Simulation summary

With MACE-MPA-0 (machine-learned potential), we obtain for a neutral H interstitial in Si (Ia-3) (32-atom cell, from the pure elements) a formation energy of 0.30 eV.
With r2SCAN meta-GGA, we obtain for a neutral Ge-on-W antisite (next to 3 Ge and 7 Si) in VW4Ge2Si8 (Fmm2) (45-site supercell, all Δμ = 0 relative to the elemental phases) a formation energy of 4.65 eV.
With PET-OMat-S (machine-learned potential), we obtain for a neutral native C interstitial in Zr4InC2S (P-6m2) (32-site supercell, all Δμ = 0 relative to the elemental phases) a formation energy of 1.92 eV.
Calculations on a neutral Ge-site vacancy (6-fold site) in ZrNi3Ge2Si2 (Pm) (32-site supercell, all Δμ = 0 relative to the elemental phases) with r2SCAN meta-GGA yield a formation energy of 0.15 eV.
Calculations on the neutral N interstitial in HfZr5C5 (P-1) (33-site supercell, all Δμ = 0 relative to the elemental phases) with r2SCAN meta-GGA yield a formation energy of -4.66 eV.
With DFT-LDA, we obtain for a neutral Se-on-Pb antisite (site 4 of 6) in Pb6SnSe4Te3 (Cm) (42-atom cell, from the pure elements) (remark: doubtful) a formation energy of 2.09 eV.
With DFT-LDA, we obtain for a neutral N-site vacancy (site 3 of 4) in ordered Sc0.5Al0.5N (P2/m) (24-site supercell, all Δμ = 0 relative to the elemental phases) (remark: doubtful: it includes the strain energy of another functional's geometry) a formation energy of 4.18 eV.
Calculations on a neutral In-site vacancy in Hf3InN (Cmcm) (30-site supercell, all Δμ = 0 relative to the elemental phases) with r2SCAN meta-GGA yield a formation energy of 2.77 eV.
With MACE-MPA-0 (machine-learned potential), we obtain for a neutral Ag vacancy in CaAg2SnS4 (I-42m) (32-atom cell, from the pure elements) a formation energy of 0.58 eV.
Calculations on a neutral Al-site vacancy in BaZn2Al (R-3m) (32-site supercell, all Δμ = 0 relative to the elemental phases) with N12 (remark: doubtful: it includes the strain energy of another functional's geometry) yield a formation energy of 1.02 eV.
With r2SCAN meta-GGA, we obtain for a neutral Al-on-Ca antisite in Ca3AuAl3Ge2 (P31m) (27-atom cell, from the pure elements) a formation energy of 2.40 eV.
Calculations on a neutral Sb-site vacancy in Ga3As2Sb (P-4m2) (24-site supercell, all Δμ = 0 relative to the elemental phases) with HSE06 hybrid DFT (remark: doubtful: it includes the strain energy of another functional's geometry) yield a formation energy of 3.00 eV.
With rVV10, we obtain for a neutral native Ru interstitial in ZrRuI6 (P31m) (24-site supercell, all Δμ = 0 relative to the elemental phases) a formation energy of 2.34 eV.
With MACE-MPA-0 (machine-learned potential), we obtain for a neutral As-site vacancy in Mg2Pd3As2 (C2/m) (28-site supercell, all Δμ = 0 relative to the elemental phases) (remark: doubtful: it relaxed to a cell whose proportions differ from the given one's by over 8%) a formation energy of 1.07 eV.
Calculations on a neutral In-site vacancy in KInH (R-3m) (24-site supercell, all Δμ = 0 relative to the elemental phases) with r2SCAN meta-GGA yield a formation energy of 1.88 eV.
Calculations on a neutral Cu-on-Rh antisite (11-fold site) in CuRh2Sn2 (Pmma) (30-site supercell, all Δμ = 0 relative to the elemental phases) with HSE06 hybrid DFT (remark: doubtful: it includes the strain energy of another functional's geometry) yield a formation energy of 1.13 eV.